Calculated properties

SrGa$_{4}$(112) on a hexagonal MoTe$_{2}$(0001) substrate / r²SCAN+rVV10 / shortest interatomic distance across the interface: 2.96 Å / interfacial dipole energy: -0.341 eV
CaSO$_{4}$(010) grown on HfGeO$_{4}$(001) / r²SCAN+rVV10 with HSE06 band edges / band offset VBM(CaSO$_{4}$) − VBM(HfGeO$_{4}$): -0.208 eV / band offset CBM(CaSO$_{4}$) − CBM(HfGeO$_{4}$): 1.77 eV
ZrSiO$_{4}$(100) on a trigonal La$_{2}$O$_{3}$(0001) substrate / r²SCAN+rVV10 / work of separation: 1.85 J/m2 / shortest interatomic distance across the interface: 2.01 Å / interfacial dipole energy: 1.62 eV
tetragonal intermetallic RhIr$_{3}$ (No. 139) / r2SCAN / bulk modulus: 357 GPa
Na$_{2}$S(111) grown on MgF$_{2}$(100), coincidence cell 2 / r²SCAN+rVV10 with HSE06 band edges / band offset VBM(Na$_{2}$S) − VBM(MgF$_{2}$): 6.79 eV / band offset CBM(Na$_{2}$S) − CBM(MgF$_{2}$): 0.742 eV
In$_{0.25}$Ga$_{0.75}$As/In$_{0.25}$Al$_{0.75}$As$_{0.4375}$P$_{0.5625}$ interface (substrate: In$_{0.125}$Al$_{0.875}$As(001)) / HSE06 + spin-orbit coupling / band offset CBM(In$_{0.25}$Al$_{0.75}$As$_{0.4375}$P$_{0.5625}$) − CBM(In$_{0.25}$Ga$_{0.75}$As): 0.367 eV / band offset VBM(In$_{0.25}$Ga$_{0.75}$As) − VBM(In$_{0.25}$Al$_{0.75}$As$_{0.4375}$P$_{0.5625}$): 0.642 eV / calculated bandgap of In$_{0.25}$Ga$_{0.75}$As: 0.908 eV / calculated bandgap of In$_{0.25}$Al$_{0.75}$As$_{0.4375}$P$_{0.5625}$: 1.92 eV
GaP(110) on a Ga$_{2}$Se$_{3}$(010) substrate / r²SCAN+rVV10 / work of separation: 1.38 J/m2 / shortest interatomic distance across the interface: 2.32 Å / interfacial dipole energy: 0.527 eV
CaMoO$_{4}$(112) on a Si(111) substrate, coincidence cell 2 / r²SCAN+rVV10 / shortest interatomic distance across the interface: 1.70 Å
PtP$_{2}$(100) on a cubic CdS(100) substrate / r²SCAN+rVV10 / work of separation: 1.43 J/m2 / shortest interatomic distance across the interface: 2.08 Å / interfacial dipole energy: -0.894 eV
cubic HfO$_{2}$(111) on a Te$_{2}$O$_{5}$(10$\bar{1}$) substrate / r²SCAN+rVV10 / work of separation: 1.40 J/m2 / shortest interatomic distance across the interface: 1.90 Å / interfacial dipole energy: -0.496 eV
film of Al(111) on SrTe(100) / r²SCAN+rVV10 with HSE06 band edges (remark: this method failed a lab check: a barrier's change between two metals on one substrate) / electron Schottky barrier: 0.815 eV / hole Schottky barrier: 1.38 eV
InGaAs$_{2}$(112) [zincblende (110)] on an AlO$_{2}$H(100) substrate / r²SCAN+rVV10 / work of separation: 0.528 J/m2 / shortest interatomic distance across the interface: 2.27 Å / interfacial dipole energy: 0.875 eV
film of YZn(110) on ScNiSb(110) / r²SCAN+rVV10 with HSE06 band edges (remark: this method failed a lab check: a barrier's change between two metals on one substrate) / electron Schottky barrier: 0.217 eV / hole Schottky barrier: 0.144 eV
4H-SiC covered by a-Er$_{0.5}$Ta$_{0.5}$O$_{1.71}$N$_{0.19}$ / r2SCAN (remark: a learned potential made the glass) / insulator mass density ρ: 8.36 g/cm3 / relative permittivity of the insulating film at optical frequencies: 4.16
AgMn on amorphous HfO2 / r²SCAN with HSE06 band edges (remark: a learned potential made the glass; doubtful) / hole Schottky barrier: 3.92 eV
Fm-3m TiN(100) on Pm-3m CsAu(100) / r²SCAN+rVV10 with HSE06 band edges (remark: this method failed a lab check: a barrier's change between two metals on one substrate) / electron Schottky barrier: -0.227 eV / hole Schottky barrier: 1.30 eV
V$_{3}$Sb(100) on a Ni$_{3}$Ge(100) substrate / r²SCAN+rVV10 / work of separation: 4.82 J/m2 / shortest interatomic distance across the interface: 2.18 Å / work function difference (V$_{3}$Sb minus Ni$_{3}$Ge): -1.41 eV
Ag(100) on a ZnAl$_{2}$Te$_{4}$(100) substrate / r²SCAN+rVV10 / shortest interatomic distance across the interface: 2.63 Å / interfacial dipole energy: -0.689 eV
Bi2Te3 on ZrSe3 / r²SCAN+rVV10 / interlayer adhesion energy: 15.0 meV/Å² / separation between the two sheets: 3.59 Å / interface dipole potential step: 0.0243 eV
TiO$_{2}$(110) (P4$_{2}$/mnm) on an InAs(110) substrate / r²SCAN+rVV10 / work of separation: 0.251 J/m2 / shortest interatomic distance across the interface: 1.79 Å / interfacial dipole energy: 1.03 eV
GeAsSe(001) grown on hexagonal CdSe(11$\bar{2}$0) / r²SCAN+rVV10 with HSE06 band edges / band offset VBM(GeAsSe) − VBM(CdSe): 0.0210 eV / band offset CBM(GeAsSe) − CBM(CdSe): 0.841 eV
F-43m GaAs(110) on P-4m2 InGaSb2(100) [zincblende (110)] / r²SCAN+rVV10 / work of separation: 0.565 J/m2 / shortest interatomic distance across the interface: 2.57 Å / interfacial dipole energy: 0.441 eV
cubic zinc beryllium selenide Zn$_{3}$BeSe$_{4}$ (No. 215) / derived from HSE06 and from an estimate of the branch point (r²SCAN) / shifted branch-point energy relative to the conduction band minimum: -1.394 eV
Mg(0001) on a HoHg(111) substrate / r²SCAN+rVV10 / work of separation: 1.65 J/m2 / shortest interatomic distance across the interface: 2.69 Å / work function difference (Mg minus HoHg): -0.0799 eV